atomic O adsorbed on fluorinated monoclinic HfO2(001), with 7.6 bridging F per nm² (areal density of adsorbates: 0.95 nm⁻²) was studied in ωB97M-V//r2SCAN+rVV10 (remark: not checked against measurements; one of several forms of this termination; the surface is metastable, as it has a lower form), where its adsorption energy, negative when adsorption is favourable equals -1.88 eV and its binding energy relative to ½ O2 (negative = more stable than ½ O2) equals 0.80 eV. Within ωB97M-V//r2SCAN+rVV10, pyrrole adsorbed on α-cristobalite SiO2(101) with 4.9 single silanols per nm² (coverage 0.61 per nm², intact) (remark: the same calculation in r2SCAN+rVV10 missed its lab check) is found to have an adsorption energy, negative when adsorption is favourable of -0.75 eV. HCOOH adsorbed on H-terminated Si(110), with one H on each top Si atom (molecular adsorbate, areal density 0.80 nm⁻²) was studied in HSE06-D3//r2SCAN+rVV10 (remark: not checked against measurements; at best metastable, as a reacted form is lower in r2SCAN+rVV10), where its adsorption energy, negative when adsorption is favourable equals -0.22 eV.